amorphous In-Zn-O with In:Zn = 1:2, Zn atom (bonded to 4 O; 2.01 Å from the defect) at an O vacancy (charge +2; the missing O was bonded to 4 Zn; nearest metals Zn at 2.0 Å, Zn at 2.1 Å, Zn at 2.3 Å, Zn at 2.5 Å and Zn at 3.5 Å) | HSE06 on r2SCAN geometries (remark: such values missed their lab check; a learned potential made the glass; includes a lasting rearrangement of the glass) | ⁶⁷Zn quadrupolar coupling constant C_Q: 26.1 MHz
amorphous Ga-Zn oxide (Ga:Zn = 1:2), Zn atom (with a share of the trapped electrons; neighbours O at 1.90, 1.97 and 2.20 Å; nearest metal Zn at 2.37 Å; 2.38 Å from the defect) at interstitial H (charge -1; as a hydroxyl; nearest metals Zn at 2.4 Å, Zn at 2.4 Å, Ga at 2.5 Å, Zn at 2.9 Å and Zn at 3.1 Å) | DFT (r2SCAN) (remark: such values missed their lab check; a learned potential made the glass; metals trap two of the electrons, and in HSE06 such forms are almost never as stable as charge +1; includes a lasting rearrangement of the glass) | ⁶⁷Zn quadrupolar coupling constant C_Q: 24.2 MHz | quadrupolar asymmetry parameter η_Q: 0.81
amorphous Ga-Zn-O with Ga:Zn = 1:5, Zn atom (bonded to 5 O; to 4 O without the defect; 3.99 Å from the defect) at interstitial H (charge -1; as a hydroxyl; nearest metals Zn at 2.3 Å, Zn at 2.4 Å, Zn at 2.6 Å, Ga at 2.6 Å and Zn at 2.6 Å) | HSE06 on r2SCAN geometries (remark: such values missed their lab check; a learned potential made the glass; metals trap two of the electrons, and in HSE06 such forms are almost never as stable as charge +1; includes a lasting rearrangement of the glass) | ⁶⁷Zn quadrupolar coupling constant C_Q: -26.4 MHz
amorphous In-Zn-O with In:Zn = 1:5, Zn atom (with a share of the trapped electrons; neighbours O at 2.00, 2.04 and 2.09 Å; nearest metal Zn at 2.60 Å; 4.53 Å from the defect) at interstitial H (charge -1; as a hydroxyl; nearest metals Zn at 2.5 Å, Zn at 2.5 Å, Zn at 2.5 Å, Zn at 2.6 Å and Zn at 3.1 Å) | HSE06 on r2SCAN geometries (remark: such values missed their lab check; a learned potential made the glass; it may ionize in a larger cell; metals trap two of the electrons, and in HSE06 such forms are almost never as stable as charge +1) | ⁶⁷Zn quadrupolar coupling constant C_Q: -12.6 MHz | quadrupolar asymmetry parameter η_Q: 0.37